Computed values

| crystal | space group | system | method | cell volume per atom [Å^3/atom] |
|---|---|---|---|---|
| BaLi2GeS4 | I-42m | - | PET-OMat-S (machine-learned potential) | 23 |
| wurtzite MgSe | P6_3mc | -0.75% uniaxial strain along [11-20] | HSE | 26 |
| W3Pb | Pm-3n | +1.5% biaxial strain in the (111) plane | r²SCAN | 18 |
| In4Al2P3As3 | P3m1 | - | PET-MAD-S 1.6 (machine-learned potential) | 25 |